Computed values

When Cs3GaO3 (P21/c) is calculated with r²SCAN, the energy of formation is -1.7 eV per atom.

When ErMo2Al4 (I4/mmm, tetragonal) is calculated with r²SCAN, the energy of formation is -0.4 eV per atom.

We ran HSE06 on ordered ZrSn0.125Ge0.875O4 (I-4, tetragonal) and found that its energy of formation is -2.6 eV per atom.

We ran r²SCAN on Ho3Er3MnBi2 (P-62m, hexagonal) and found that its energy of formation is -0.5 eV per atom.

We ran r2SCAN+U on tavorite LiMn(PO4)F and found that its energy of formation is -2.5 eV per atom.

We ran r2SCAN+rVV10 on Lu4GaS3 (I4/mmm, tetragonal) and found that its energy of formation is -1.8 eV per atom.

When BaBiAs2 (C2/m, monoclinic) is calculated with r2SCANh, the energy of formation is -0.7 eV per atom.

When BaHf(BO3)2 (R-3c, rhombohedral) is calculated with r²SCAN, the energy of formation is -3.2 eV per atom.

We ran r²SCAN on Zr8Ga4CN3 (P-3m1, trigonal) and found that its energy of formation is -1.2 eV per atom.

When Ta6W (R-3, rhombohedral) is calculated with r2SCAN+rVV10, the energy of formation is 0.0 eV per atom.

When Rb2HgSnS4 (C2, monoclinic) is calculated with HSE06, the energy of formation is -0.8 eV per atom.

We ran r2SCANh on Pb8Zr4Ti3SiO24 (I4mm, tetragonal) and found that its energy of formation is -2.6 eV per atom.

When AgInTeS (Cc) is calculated with HSE06, the energy of formation is -0.5 eV per atom.

We ran r²SCAN on ilmenite-type TiSnO3 (R-3, rhombohedral) and found that its energy of formation is -2.5 eV per atom.

We ran r²SCAN on Y2Si3 (P-1) and found that its energy of formation is -0.7 eV per atom.

When ordered Bi2Te1.5Se1.5 (Cm, monoclinic) is calculated with optB86b-vdW, the energy of formation is -0.3 eV per atom.